DD-RSH-CAM run on zircon (ZrSiO4), P_i finished: P–O nearest-neighbour bond length for charge +3 = 1.57 Å, P–O nearest-neighbour bond length for charge -1 = 1.85 Å, P–Si nearest-neighbour bond length for charge -3 = 2.15 Å, P–Si nearest-neighbour bond length for charge -5 = 2.17 Å